Simulation summary

We ran DFT-LDA on Sn2SrTe3 in P-3m1, No. 164 and found that its softest optical mode frequency at q = 0 (negative if unstable) is 55.63 cm-1.
We ran DFT-LDA on β-InSe (P = 2 GPa) and found that its softest optical mode frequency at q = 0 (negative if unstable) is 24.30 cm-1.
We ran MACE-MPA-0 (machine-learned potential) on GaZn2Ca3 in P-3m1, No. 164 and found that its softest optical mode frequency at q = 0 (negative if unstable) is 56.91 cm-1.
When Al2InSb3 in Imm2, No. 44 (applied [010]–[100] shear of +1.5%) is calculated with r²SCAN, the softest optical mode frequency at q = 0 (negative if unstable) is 52.60 cm-1.
When Pu in Fddd, No. 70 (biaxially strained by +2.4% in the (010) plane) is calculated with r²SCAN (remark: doubtful), the softest optical mode frequency at q = 0 (negative if unstable) is 115.0 cm-1.
We ran r²SCAN on PdS in P63/mmc, No. 194 (biaxially strained by -1% in the (0001) plane) and found that its softest optical mode frequency at q = 0 (negative if unstable) is 91.81 cm-1.
When V2NbAs in Cmcm, No. 63 is calculated with PET-MAD-S 1.6 (machine-learned potential), the softest optical mode frequency at q = 0 (negative if unstable) is 92.63 cm-1.
We ran SevenNet-l3i5 (machine-learned potential) on NbTl3O4 in I-42m, No. 121 and found that its softest optical mode frequency at q = 0 (negative if unstable) is -57.16 cm-1.
When Al6AgCuLa6Si4 in P-62m, No. 189 is calculated with PET-MAD-S 1.6 (machine-learned potential), the softest optical mode frequency at q = 0 (negative if unstable) is 62.28 cm-1.
We ran r²SCAN on Au2Cr in Pnma, No. 62 (remark: not the ground state) and found that its softest optical mode frequency at q = 0 (negative if unstable) is 48.26 cm-1.
When Ir2FeW in P4/mmm, No. 123 is calculated with HSE, the softest optical mode frequency at q = 0 (negative if unstable) is 91.32 cm-1.
We ran rVV10 on C8H10P2 in P21/c and found that its softest optical mode frequency at q = 0 (negative if unstable) is 13.45 cm-1.
We ran MACE-MPA-0 (machine-learned potential) on Al3Co3Nb2 in P4mm, No. 99 and found that its softest optical mode frequency at q = 0 (negative if unstable) is 134.4 cm-1.
When CuRu5Ni4 in P4/mmm, No. 123 is calculated with MACE-MPA-0 (machine-learned potential), the softest optical mode frequency at q = 0 (negative if unstable) is 60.47 cm-1.
We ran GGA-PBEsol on Mo4W4Nb3Ta3 in Amm2, No. 38 (Amm2-ordered, unlike-pair fraction 67%) and found that its softest optical mode frequency at q = 0 (negative if unstable) is 57.09 cm-1.
We ran PET-OMat-S (machine-learned potential) on Pd6MnTi in P4/mmm, No. 123 and found that its softest optical mode frequency at q = 0 (negative if unstable) is 96.47 cm-1.
We ran MACE-MPA-0 (machine-learned potential) on VTi3C3 in Cmcm, No. 63 and found that its softest optical mode frequency at q = 0 (negative if unstable) is 152.0 cm-1.
We ran MACE-MPA-0 (machine-learned potential) on Co9MoTa2 in R3m, No. 160 and found that its softest optical mode frequency at q = 0 (negative if unstable) is 85.10 cm-1.
We ran PET-OMAD-S (machine-learned potential) on Al3Na4Ge in Pmm2, No. 25 and found that its softest optical mode frequency at q = 0 (negative if unstable) is 38.69 cm-1.
We ran MACE-MPA-0 (machine-learned potential) on Mn3Tl2Se4 in Fmmm, No. 69 (remark: not the ground state; doubtful: it relaxed to a cell whose proportions differ from the given one's by over 8%) and found that its softest optical mode frequency at q = 0 (negative if unstable) is 18.47 cm-1.
We ran GGA-PBEsol on AlCrLu2O6 in P4/mmm, No. 123 (remark: not the ground state) and found that its softest optical mode frequency at q = 0 (negative if unstable) is -305.2 cm-1.
When Na3NO3Se in R3c, No. 161 is calculated with GGA-PBEsol, the softest optical mode frequency at q = 0 (negative if unstable) is 47.22 cm-1, the ⟨ε∞⟩ is 2.854, the mean long-wavelength refractive index is 1.689 and the Δn (ne − no) is 0.054.
When Nb2ScO6 in P-1, No. 2 is calculated with MACE-MPA-0 (machine-learned potential), the softest optical mode frequency at q = 0 (negative if unstable) is -142.4 cm-1.
We ran GGA-PBEsol on Al5Co4Mo in P4/mmm, No. 123 and found that its softest optical mode frequency at q = 0 (negative if unstable) is 99.07 cm-1.
We ran MACE-MPA-0 (machine-learned potential) on Co2Pt3Fe2 in C2/m, No. 12 and found that its softest optical mode frequency at q = 0 (negative if unstable) is 62.83 cm-1.
We ran MACE-MPA-0 (machine-learned potential) on GaNiMo4S8 in F-43m, No. 216 and found that its softest optical mode frequency at q = 0 (negative if unstable) is 98.58 cm-1.
When Cu4ZrCd in F-43m, No. 216 is calculated with PET-OMAD-S (machine-learned potential), the softest optical mode frequency at q = 0 (negative if unstable) is 101.5 cm-1.
We ran r2SCAN+D3(BJ) on C5H9NO3S in P1, No. 1 (P = 1.5 GPa) and found that its softest optical mode frequency at q = 0 (negative if unstable) is 88.65 cm-1.
When In4Cu3Ni5 in P3m1, No. 156 is calculated with PET-OMat-S (machine-learned potential), the softest optical mode frequency at q = 0 (negative if unstable) is 27.09 cm-1.
When Ta2Co2AlAs in I-42d is calculated with SevenNet-0 (machine-learned potential), the softest optical mode frequency at q = 0 (negative if unstable) is 38.32 cm-1.
When Li2RbSbCl6 in R-3, No. 148 is calculated with GGA-PBEsol, the softest optical mode frequency at q = 0 (negative if unstable) is 46.21 cm-1.
We ran MACE-MPA-0 (machine-learned potential) on TlInO2 in Ima2 and found that its softest optical mode frequency at q = 0 (negative if unstable) is 42.00 cm-1.